Simulation summary

Compound	Symmetry	Case	Theory	Result
AgAsSe2	R-3m	-	DFT-r2SCAN	shear modulus 26 GPa; Young's modulus 71 GPa
MgFeC	P4/nmm	no spin	DFT-r2SCAN	volume 10.4 Å³/atom
YCoSi2	Immm	-	DFT-r2SCAN	volume 16.1 Å³/atom
BaMn2N2	I4/mmm	(110) surface	DFT-r2SCAN	surface energy 1.16 J/m2